Computed values

With r²SCAN+rVV10, we obtain for the etch step (*O)3HfF + HF(g) → (*O)2HfF2···*OH (HF adding across the Hf-O back bond; Hf in place of the reacting Si atom) on α-cristobalite SiO2(101) at a single-silanol coverage of 4.9 groups/nm² (simulation cell of 1.63 nm²) a slab HOMO energy vs. vacuum before the reaction step of -8.24 eV, a LUMO level of the slab before the etch step (E_vac = 0) of -1.61 eV and a difference in outward supercell dipole between the transition state and the starting surface (TS minus surface) of -0.09 e Å.